First-principles data

formula	space group	functional	result
rhombohedral Hg$_{7}$S$_{2}$Se$_{3}$Te$_{2}$	R3m, no. 160	PBEsol	elastic stiffness c44 11.81 GPa; ν$_{H}$ 0.372; speed of sound (longitudinal, polycrystalline) 2.926 km/s; shear sound speed (polycrystalline) 1.319 km/s; Θ$_{D}$ (elastic) 143.5 K
tetragonal Zr$_{2}$MoAu	P4/mmm, no. 123	PET-MAD-S 1.6 (machine-learned potential)	elastic stiffness c44 48.01 GPa; ν$_{H}$ 0.329; speed of sound (longitudinal, polycrystalline) 4.200 km/s; shear sound speed (polycrystalline) 2.119 km/s; Θ$_{D}$ (elastic) 263.7 K
rhombohedral calcium zirconate (CaZrO$_{3}$)	R3c, no. 161	PET-OMAD-S (machine-learned potential)	elastic stiffness c44 73.96 GPa; ν$_{H}$ 0.289; speed of sound (longitudinal, polycrystalline) 7.277 km/s; shear sound speed (polycrystalline) 3.961 km/s; Θ$_{D}$ (elastic) 558.9 K
hexagonal AuCoS$_{2}$	P6$_{3}$/mmc, no. 194	PET-MAD-S 1.6 (machine-learned potential)	elastic stiffness c44 29.69 GPa; ν$_{H}$ 0.312; speed of sound (longitudinal, polycrystalline) 4.645 km/s; shear sound speed (polycrystalline) 2.429 km/s; Θ$_{D}$ (elastic) 316.8 K
rhombohedral LaPdAg$_{2}$	R3m, no. 160	SevenNet-l3i5 (machine-learned potential)	elastic stiffness c44 17.56 GPa; ν$_{H}$ 0.395; speed of sound (longitudinal, polycrystalline) 3.420 km/s; shear sound speed (polycrystalline) 1.425 km/s; Θ$_{D}$ (elastic) 169.7 K
tetragonal SrRh$_{2}$GeP	I4mm, no. 107	PET-OMAD-S (machine-learned potential)	elastic stiffness c44 58.69 GPa; ν$_{H}$ 0.228; speed of sound (longitudinal, polycrystalline) 4.299 km/s; shear sound speed (polycrystalline) 2.553 km/s; Θ$_{D}$ (elastic) 322.9 K
tetragonal KTlH$_{2}$F$_{4}$	I422, no. 97	PET-MAD-S 1.6 (machine-learned potential)	elastic stiffness c44 7.25 GPa; ν$_{H}$ 0.353; speed of sound (longitudinal, polycrystalline) 3.148 km/s; shear sound speed (polycrystalline) 1.499 km/s; Θ$_{D}$ (elastic) 206.3 K
rhombohedral NaBiSn$_{2}$O$_{6}$	R3, no. 146	SevenNet-0 (machine-learned potential)	elastic stiffness c44 60.42 GPa; ν$_{H}$ 0.287; speed of sound (longitudinal, polycrystalline) 5.277 km/s; shear sound speed (polycrystalline) 2.886 km/s; Θ$_{D}$ (elastic) 402.6 K
trigonal HfVBr$_{6}$	P-31m, no. 162	PET-OMat-S+D3(BJ) (machine-learned potential)	elastic stiffness c44 3.18 GPa; ν$_{H}$ 0.277
tetragonal NaMg$_{2}$AlSe$_{4}$	I-42m, no. 121	PET-MAD-S 1.6 (machine-learned potential)	elastic stiffness c44 24.25 GPa; ν$_{H}$ 0.341; speed of sound (longitudinal, polycrystalline) 4.371 km/s; shear sound speed (polycrystalline) 2.147 km/s; Θ$_{D}$ (elastic) 241.0 K
tetragonal Cs$_{2}$RhF$_{5}$	P4/mmm, no. 123	PBEsol	elastic stiffness c44 11.46 GPa; ν$_{H}$ 0.274; speed of sound (longitudinal, polycrystalline) 3.059 km/s; shear sound speed (polycrystalline) 1.707 km/s; Θ$_{D}$ (elastic) 203.9 K
tetragonal ScRh$_{2}$Si$_{2}$	I4/mmm, no. 139	SevenNet-0 (machine-learned potential)	elastic stiffness c44 26.59 GPa; ν$_{H}$ 0.391; speed of sound (longitudinal, polycrystalline) 5.651 km/s; shear sound speed (polycrystalline) 2.388 km/s; Θ$_{D}$ (elastic) 320.9 K
tetragonal ZnIn$_{2}$SnN$_{4}$	I-4, no. 82	PBEsol	elastic stiffness c44 88.60 GPa; ν$_{H}$ 0.319; speed of sound (longitudinal, polycrystalline) 5.705 km/s; shear sound speed (polycrystalline) 2.941 km/s; Θ$_{D}$ (elastic) 403.3 K
Be3HgS3Se	R3m	PET-MAD-S 1.6+D3(BJ) (machine-learned potential)	elastic stiffness c44 39.27 GPa; ν$_{H}$ 0.285; speed of sound (longitudinal, polycrystalline) 5.215 km/s; shear sound speed (polycrystalline) 2.857 km/s; Θ$_{D}$ (elastic) 368.0 K
rhombohedral Cd$_{2}$Be$_{3}$S$_{3}$Se$_{2}$	R3m, no. 160	PET-MAD-S 1.6 (machine-learned potential)	elastic stiffness c44 26.19 GPa; ν$_{H}$ 0.296; speed of sound (longitudinal, polycrystalline) 5.039 km/s; shear sound speed (polycrystalline) 2.713 km/s; Θ$_{D}$ (elastic) 334.9 K
tetragonal Mg$_{3}$RhCd$_{2}$	P4/mmm, no. 123	PET-OMAD-S (machine-learned potential)	elastic stiffness c44 47.81 GPa; ν$_{H}$ 0.291; speed of sound (longitudinal, polycrystalline) 4.212 km/s; shear sound speed (polycrystalline) 2.288 km/s; Θ$_{D}$ (elastic) 288.9 K
tetragonal Rb$_{5}$KSOTe	P4mm, no. 99	SevenNet-l3i5 (machine-learned potential)	elastic stiffness c44 0.65 GPa; ν$_{H}$ 0.406; speed of sound (longitudinal, polycrystalline) 2.435 km/s; shear sound speed (polycrystalline) 0.967 km/s; Θ$_{D}$ (elastic) 90.90 K
tetragonal YScZr	I4mm, no. 107	SevenNet-l3i5 (machine-learned potential)	elastic stiffness c44 14.43 GPa; ν$_{H}$ 0.398; speed of sound (longitudinal, polycrystalline) 4.088 km/s; shear sound speed (polycrystalline) 1.682 km/s; Θ$_{D}$ (elastic) 190.3 K
rhombohedral CsKRbBiF$_{6}$	R3, no. 146	SevenNet-l3i5 (machine-learned potential)	elastic stiffness c44 11.87 GPa; maximum zone-centre vibrational frequency of the computational cell 424.4 cm⁻¹; ν$_{H}$ 0.303; speed of sound (longitudinal, polycrystalline) 3.037 km/s; shear sound speed (polycrystalline) 1.614 km/s; Θ$_{D}$ (elastic) 190.2 K
tetragonal WIr$_{5}$Al$_{4}$	P4/mmm, no. 123	PET-OMAD-S (machine-learned potential)	elastic stiffness c44 155.4 GPa; ν$_{H}$ 0.283; speed of sound (longitudinal, polycrystalline) 5.208 km/s; shear sound speed (polycrystalline) 2.864 km/s; Θ$_{D}$ (elastic) 397.8 K
tetragonal zirconium oxysulfide	P4/nmm, no. 129	PET-OMAD-S (machine-learned potential)	elastic stiffness c44 93.46 GPa; ν$_{H}$ 0.281; speed of sound (longitudinal, polycrystalline) 7.186 km/s; shear sound speed (polycrystalline) 3.970 km/s; Θ$_{D}$ (elastic) 554.2 K
tetragonal Hf$_{3}$V$_{3}$C$_{5}$N	P4/mmm, no. 123	MACE-MPA-0 (machine-learned potential)	elastic stiffness c44 127.0 GPa; ν$_{H}$ 0.238; speed of sound (longitudinal, polycrystalline) 6.989 km/s; shear sound speed (polycrystalline) 4.097 km/s; Θ$_{D}$ (elastic) 610.4 K
K2PbSnBi2	P3m1	PET-OMat-S (machine-learned potential)	elastic stiffness c44 9.72 GPa; ν$_{H}$ 0.268; speed of sound (longitudinal, polycrystalline) 2.373 km/s; shear sound speed (polycrystalline) 1.335 km/s; Θ$_{D}$ (elastic) 128.2 K
rhombohedral Nb$_{2}$AgC	R-3m, no. 166	SevenNet-0 (machine-learned potential)	elastic stiffness c44 36.98 GPa; ν$_{H}$ 0.352; speed of sound (longitudinal, polycrystalline) 4.833 km/s; shear sound speed (polycrystalline) 2.308 km/s; Θ$_{D}$ (elastic) 307.6 K